Calculated properties

Al_Hf at the 180° domain wall on (010) in polar orthorhombic HfO2 (space group Pca2_1), with the tetragonal pattern kept and the polar layers in register, at -2% biaxial strain across the polar axis, charge -1, defect at (0, 0, 0) of the non-polar parent's cell, one defect per 52 Å² of wall by r2SCAN on r2SCAN+rVV10 geometries (remark: not checked against measurements; the wall slides freely from some places; the wall is held partway through a step, so it depends on the defects' spacing; uncorrected for its images' field, which can attract the wall) → E_bind (defect–wall, positive when attractive) 0.216 eV